* NaHgAlCl6 (C2): r2SCAN+rVV10 exfoliation energy without layer relaxation 11.0 meV Å⁻², bulk interlayer spacing 6.90 Å, minimum interatomic separation between neighbouring layers 3.55 Å
* tetragonal In2AgPSe2 (I-4m2), Mg atom occupying an In lattice site, growth conditions most conducive to defect formation: r2SCAN+rVV10 with HSE06 band edges defect formation energy of the 0 charge state for E_F at the valence band edge 1.53 eV, defect formation energy of the -1 charge state for E_F at the valence band edge 1.59 eV